First-principles data

Formula  Space group  Theory  Reflectance dip wavelength [nm]  Reflectance R(λ_dip) [%]
MoCrNi₂  I4/mmm, tetragonal  r²SCAN  450  61